First-principles data

Task: estimate the r2SCAN+D3(BJ)-ATM result for trigonal SrGeTeO6 in P312.
Answer: lowest optical phonon frequency at Γ (imaginary shown as negative) 129.6 cm-1, average high-frequency dielectric constant 3.227, static refractive index n(0) averaged over directions 1.796 and birefringence (ne − no) -0.154

Q: What does SevenNet-l3i5 (machine-learned potential) give for cubic PdAlSb in F-43m (on the lattice of NiAlSb)?
A: The lowest optical phonon frequency at Γ (imaginary shown as negative) is 225.4 cm-1.

Task: estimate the SevenNet-0 (machine-learned potential) result for hexagonal SrPt3Ag2 in P6/mmm.
Answer: lowest optical phonon frequency at Γ (imaginary shown as negative) 13.87 cm-1

Q: What does PET-OMat-S (machine-learned potential) give for tetragonal Na2TlAsSe4 in I-42m?
A: The lowest optical phonon frequency at Γ (imaginary shown as negative) is 15.35 cm-1.